PBE run on TiNi₄SiO₈ (space group F4̄3m) finished: theoretical largest eigenvalue gap in the neighborhood of the Fermi level = 1.158 eV, theoretical E_LUMO − E_HOMO = 1.158 eV
PBE0@PBE run on Zr₃Mg₂O₈ (space group P6₃mc) finished: theoretical largest eigenvalue gap in the neighborhood of the Fermi level = 6.782 eV, theoretical E_LUMO − E_HOMO = 6.782 eV
PBE run on MgGeP2 (space group Pna21) finished: theoretical largest eigenvalue gap in the neighborhood of the Fermi level = 1.373 eV, theoretical E_LUMO − E_HOMO = 1.373 eV; vs experimental value: MgGeP2 (sphalerite, F-43m): band gap 2.0 eV
PBE run on Al₂GaInO₆ (space group R3) finished: theoretical largest eigenvalue gap in the neighborhood of the Fermi level = 3.143 eV, theoretical E_LUMO − E_HOMO = 3.143 eV
HSE06 run on GeSb₂Te₄ (space group R3m), Te-site Se (SeTe) (next to 3 Sb), site fraction 1/16 finished: theoretical largest eigenvalue gap in the neighborhood of the Fermi level = 0.309 eV, theoretical E_LUMO − E_HOMO = 0.309 eV
LDA run on rock-salt MgS (space group Fm-3m) finished: theoretical largest eigenvalue gap in the neighborhood of the Fermi level = 2.597 eV, theoretical E_LUMO − E_HOMO = 2.597 eV
r²SCAN0 run on Al₃Ga₂ScN₆ (space group Cm), neutral Sc on the Ga site (ScGa) (site 1 of 2), 36-atom host supercell finished: theoretical largest eigenvalue gap in the neighborhood of the Fermi level = 5.664 eV, theoretical E_LUMO − E_HOMO = 5.664 eV
HSE06 run on Mg2TiGeO6 (space group R3) finished: theoretical largest eigenvalue gap in the neighborhood of the Fermi level = 5.018 eV, theoretical E_LUMO − E_HOMO = 5.018 eV